rev-vdW-DF2 run on rhombohedral HgP2 (space group R3m) (remark: without LO-TO splitting) finished: ω_max(Γ) = 519 cm-1
rSCAN run on trigonal PdNiIn2 (space group P3m1) finished: electronic density of states near the Fermi level (within about 0.2 eV) = 0.596 states/eV per atom